First-principles data

A Zn atom (bonded to 4 O; 3.14 Å from the defect) at interstitial H (charge -1; as H on metal; nearest metals Zn at 1.6 Å, Zn at 1.7 Å, Ga at 3.0 Å, In at 3.1 Å and Zn at 3.1 Å) in low-density amorphous InGaZnO<sub>4</sub> (5.24 g/cm³) was studied in DFT (r2SCAN) (remark: not checked against measurements; a learned potential made the glass; usually not the lowest form at this charge; includes a lasting rearrangement of the glass; without the cell's charged background, about 0.2 eV higher per unit of positive charge; with the core hole its sign may differ), where its Zn 1s binding energy shift without final-state effects, relative to the Zn average in the defect-free film equals -0.38 eV and its Zn 1s binding energy shift in the initial-state approximation, relative to the same atom without the defect equals -0.07 eV. RuO4 adsorbed on a full inhibitor layer of (dimethylamino)trimethylsilane (bound by SiMe3(NMe2) + H* → SiC3H9* + C2H7N; 0.7 per nm²) on methylated amorphous SiO<sub>2</sub> with 2.8 Si-CH<sub>3</sub>/nm² and 1.4 OH/nm² (model of SiOCH) (1.45 nm² supercell) was studied in transition-state theory on optB88-vdW//r²SCAN+rVV10 (remark: not checked against measurements; one patch of a glass that a learned potential made; the slab may have a lower form; with estimated vibrations), where its molecular desorption activation energy from the local Arrhenius slope at 250 °C equals 0.58 eV, its log10(k<sub>des</sub>/s⁻¹) for molecular desorption at 150 °C equals 8.4, its log10(k<sub>des</sub>/s⁻¹) for molecular desorption at 250 °C equals 9.8 and its log10(k<sub>des</sub>/s⁻¹) for molecular desorption at 350 °C equals 10.7. the F-43m SiGe host with aluminum incorporated at 1.56% of the germanium lattice positions (3.7×10²⁰ cm⁻³) (atomically ordered alloy, neutral dopants on a regular lattice, r2SCAN cell of the dopant-free crystal, SOC off) was studied in DFT (r2SCAN) (remark: the same calculation in HSE06 missed its lab check), where its optical mass m<sub>opt</sub> of the pristine host in the rigid-band approximation (RBA) at equivalent hole doping equals 0.298 m_e and its unscreened plasmon energy of the undoped host at matched hole density in the rigid-band approximation (RBA) equals 1.30 eV. One CH4 molecule in organosilicate glass (SiCOH) with 25% of the bridging O atoms replaced by CH<sub>2</sub> (Si<sub>32</sub>C<sub>16</sub>O<sub>48</sub>H<sub>32</sub> supercell) (guest in the most stable position of one cell, its centre 2.69 Å from the nearest atom of the empty glass, nearest guest–host pair H–H at 2.36 Å) was studied in PBE0-D3(BJ) on r²SCAN+rVV10 geometries (remark: not checked against measurements; the glass is a bond-switching model), where its incorporation energy E<sub>inc</sub> (free-gas reference, negative means bound) equals -0.36 eV. An O atom (bonded to 2 In and 2 Ga at 2.00 to 2.19 Å) in amorphous In-Ga-O with In:Ga = 2:1 (defect-free, melt-quenched sample 2) was studied in LAK on r²SCAN geometries (remark: such values missed their lab check; a learned potential made the glass), where its ¹⁷O quadrupolar coupling constant C_Q equals -2.38 MHz. Within rev-vdW-DF2, the band of the N-H stretch of weakly hydrogen-bonded NH bonded to two Si (one mode per cell) at the reacting site before the step N-H* + SiMe2(NMe2)2 → N-SiMe2(NMe2)* + HNMe2 on β-Si<sub>3</sub>N<sub>4</sub>(0001) surface terminated with 6.0 NH<sub>2</sub> and 6.0 NH per nm² (cell area 1.5 nm²) is found to have an average interatomic distance in the bonds that stretch of 1.032 Å. the tetragonal (P42/nmc) phase of ZrO<sub>2</sub> doped with Ba on 9.38% of cation sites, with 4.69% of the O sites vacant for charge compensation (fully relaxed Zr<sub>29</sub>Ba<sub>3</sub>O<sub>61</sub> supercell, one special quasi-random structure) was studied in r²SCAN+rVV10 (remark: the tetragonal cell is distorted, and is tetragonal only on average), where its effective coordination number of barium equals 7.3, its average length of bonds to Ba equals 2.607 Å, its effective coordination number of zirconium equals 6.6, its average length of bonds to Zr equals 2.150 Å, its effective coordination number of oxygen equals 3.3 and its average length of bonds to O equals 2.157 Å. Within rev-vdW-DF2, the bond-breaking step CHC* → C2* + H* on nitrogen-precovered ruthenium (0001), 5.9 N nm⁻² (surface cell area 1.02 nm²) (remark: the layer rearranges into a higher form than its reference, and a lower one may exist) is found to have a r(C···H) of the scissile bond in the transition structure of 1.45 Å, a magnitude of the TS imaginary frequency with the slab atoms held fixed of 973 cm-1, a net Bader charge on the adsorbate in the activated complex of -0.75 e and a ZPE correction to the forward barrier of -0.17 eV. Within HISS, an O vacancy holding one H in amorphous In-Ga oxide (In:Ga = 3:1) (mean over sites, Fermi level at the conduction band minimum, against ½O<sub>2</sub> and ½H<sub>2</sub>) (remark: a learned potential made the glass; not checked against measurements) is found to have a defect formation energy E^f[X^q] for q = +1 of 3.54 eV. Within r²SCAN-D4//PBE0-D3(BJ), the gas-phase reaction SnEtCl3 → SnEtCl2 + Cl is found to have a reaction enthalpy for bond cleavage at 298 K of 357.1 kJ mol⁻¹. bare TiN(100) following bromine adsorption, 5.6 × 10¹⁴ cm⁻² Br added (0.71 nm² surface cell) was studied in r²SCAN+rVV10, where its number of broken back bonds per cell equals 0.0. Within transition-state theory on rev-vdW-DF2//r²SCAN+rVV10, the reaction SiH3CH3(g) → SiH2CH3* + H* (dissociative adsorption) at the two atoms of the upper terrace's last dimer (bare Si and bare Si) on otherwise hydrogen-covered silicon (001)-(2×1) surface with SB steps in the rebonded configuration (4.73 nm² surface cell) (remark: r2SCAN+rVV10 missed its lab check on barriers) is found to have a base-10 logarithm of the rate constant (s⁻¹) at 800 °C, with the adsorbed state as the initial state of 10.9.